First-principles data

r²SCAN+SOC run on KLiO (Pnma) finished: valence-band spin-splitting energy = 0.00 meV, k-linear spin-splitting coefficient of the valence band = 0.00 eV Å, energy separation of the spin-split conduction bands = 0.00 meV, conduction-band spin-splitting coefficient α = 0.00 eV Å
r2SCAN meta-GGA run on PbAs2O6 (P-31m) finished: me* (∥ ab) = 0.37 m₀, electron effective mass along the c axis = 0.42 m₀
r2SCAN meta-GGA run on Na2PbPuS4 (P2/m) finished: energy above the convex hull = 20 meV/atom, cohesive energy = 3.92 eV/atom, volumetric mass density = 5.37 g/cm3, DFT+SOC formation energy = -1.393 eV/atom
r²SCAN+rVV10 run on C20H14N2O (P-1) finished: occupation n_2p per C atom = 2.8, occupied C 2p band centre relative to the VBM = -4.78 eV, occupation n_1s per H atom = 0.7, occupied H 1s band centre relative to the VBM = -5.75 eV, occupation n_2p per O atom = 4.6, occupied O 2p band centre relative to the VBM = -3.45 eV
r²SCAN+rVV10 run on CoSc7I12 (R-3) finished: electron effective mass m* = 5.70 m₀
HSE06 hybrid DFT run on Cu3Te2S (Cmcm) finished: calculated VBM–CBM gap = 0.00 eV
r2SCAN meta-GGA run on Mg3Au2Zn4 (C2/m) finished: NN Zn–Zn separation = 2.45 angstrom, shortest Au–Zn distance = 2.59 angstrom, shortest Mg–Au distance = 2.78 angstrom
r2SCAN meta-GGA run on WC-type hafnium monosulfide finished: mean atoms-in-molecules (AIM) basin volume for Hf = 14.9 Å³, mean atoms-in-molecules (AIM) basin volume for S = 19.4 Å³
r2SCAN meta-GGA run on YVGe3 (P63/mmc) finished: solar absorptance of an opaque sample = 46 %, T_lum (film thickness 10 nm) = 14 %, bandwidth of hyperbolic dispersion = 0.00 eV, average interband ε₂ between 800 and 2500 nm = 20
HSE06 hybrid DFT run on LiAgCaBr4 (Imma) finished: calculated minimum direct band gap = 4.30 eV, calculated band-gap energy (incl. SOC) = 4.24 eV
r2SCAN meta-GGA run on C-type yttrium sesquioxide finished: modulus of elasticity in shear = 66.1 GPa, Young's modulus (Y) = 173 GPa, Poisson's coefficient ν = 0.31, volumetric mass density = 5.02 g/cm3, B = 149 GPa, universal anisotropy index A^U = 0.11; vs observed: shear modulus 66.3 GPa (cubic), Young's modulus 173 GPa (polycrystal, 293 K), Poisson's ratio 0.3 (cubic, 293 to 1273 K), density 5.03 g/cm³ (cubic, theoretical density), bulk modulus 143 GPa
r²SCAN+rVV10 run on Cs2TcI2Br4 (I4/mmm) finished: EFG Vzz (Cs) = 1.21 ×10²¹ V/m², ηQ(Cs) = 0.00, Cs quadrupolar coupling magnitude = 0.100 MHz, highest zero-field quadrupole resonance frequency of the Cs nuclei = 0.021 MHz, EFG Vzz (Tc) = 1.01 ×10²¹ V/m², ηQ(Tc) = 0.00
r2SCAN meta-GGA run on ThMn4Al8 (I4/mmm) (remark: With all its spins parallel, the crystal lies 8.0 meV per spin above this order in r2SCAN, which is far more than in the model. So its spins don't follow the model, and none of these values can be relied on) finished: mean atomic spin moment of manganese including its induced spin density = 2.58 μ_B
HSE06 hybrid DFT run on Dy5Mn2O12 (C2/m) (remark: 4f levels left out) finished: calculated VBM–CBM gap = 0.16 eV
r²SCAN+U shifted to the HSE06 gap run on VSe2O6 (P4cc) finished: refractive index in the long-wavelength limit = 1.96, ε∞ = 3.84, refractive index n (λ = 589 nm) = 2.01, birefringence in the long-wavelength limit = 0.028, birefringence Δn at 589 nm = 0.027, νd = 30
r²SCAN+rVV10 run on C22H34Co2N2O20 (P-1) finished: m*_DOS (electrons) = 11 m₀, effective density of states in the conduction band at 300 K = 9.8e+20 per cm³, energy offset of the next same-spin conduction band = 0.10 eV, spin splitting between the conduction band edges = 0.16 eV, valence band DOS mass = 12 m₀, Nv at 300 K = 1e+21 per cm³